Simulation summary

We ran LDA (VWN) on Cl2Pb (110) (space group Fm-3m) (12.2 Å thick) (remark: doubtful: it includes the strain energy of another functional's geometry) and found that its surface energy is 0.28 J m⁻².